Computed values

## Ga4N2AsSb [Pmm2]
DFT (LDA) results
calculated band gap: 0.00 eV

## FeCo2Ir2ZnGa2 [Fmm2]
DFT-r2SCAN results
calculated band gap: 0.00 eV

## NaBiTi2O6 [R3], +2.4% biaxial strain in the (0001) plane, other dimensions held
DFT-PBEsol results
calculated band gap: 2.69 eV
expt.: unstrained Na0.5Bi0.5TiO3 (alloy, R3c): optical gap = 3.03 eV (ceramic, UV-visible)

## GaIn5As3Sb3 [Pmm2]
DFT-HSE06 results
calculated band gap: 0.20 eV

## TlLiHgTe2 [I-4m2]
DFT-PBEsol results
calculated band gap: 0.56 eV

## NbRu5CoAl5 [I-4m2], at 3 GPa
DFT-HSE06 results
calculated band gap: 0.00 eV

## TaPd [P4/nmm]
MN12-SX results
calculated band gap: 0.00 eV

## TlCu3Se2 [C2/m], -1.5% biaxial strain in the (001) plane
r2SCAN50 results
remark: doubtful
calculated band gap: 3.20 eV

## Mg2LaSmCu4 [P-6m2], -1% uniaxial strain along [0001]
optB88-vdW+U results
calculated band gap: 0.00 eV

## Zr4WMn5 [P4/mmm]
rev-vdW-DF2 results
calculated band gap: 0.00 eV

## MgScTi4Ni6 [I4/mmm], -0.8% uniaxial strain along [110]
DFT-r2SCAN results
calculated band gap: 0.00 eV

## Ga4SiC4 [P63mc], +1.5% biaxial strain in the (0001) plane, other dimensions held
DFT-PBEsol results
calculated band gap: 0.68 eV

## CdHfO3 [R-3], at 6 GPa
DFT (LDA) results
calculated band gap: 3.27 eV

## beta-BaCu2S2, +5.4% shear strain between [001] and [100]
GW (G₀W₀@PBE) results
calculated band gap: 0.82 eV
expt.: unstrained BaCu2S2 (α, Pnma): band gap = 2.3 eV

## Ti3Mo4 [I4/mmm], at 10 GPa
DFT-HSE06 results
calculated band gap: 0.00 eV

## COTe [R3m]
QSGW results
calculated band gap: 6.28 eV

## B2S2O9 [C2], at 6 GPa
HSE06+D3 results
calculated band gap: 9.56 eV

## Cu3AgO4 [Pmmm]
DFT-HSE06 results
calculated band gap: 0.00 eV

## PuPt [Pm-3m]
DFT-HSE06 results
calculated band gap: 0.00 eV

## CdBr2, nanosheet
PBEsol+SOC results
calculated band gap: 3.08 eV

## Mo3Zn [Pm-3n]
HISS results
calculated band gap: 0.00 eV

## CF4 phase II, at 4 GPa
GLLB-SC results
calculated band gap: 16.13 eV

## W2CoAg [Pmm2], at 6 GPa
vdW-DF results
calculated band gap: 0.00 eV

## In3Ga5Sb5As3 [Pmm2]
DFT-r2SCAN results
calculated band gap: 0.00 eV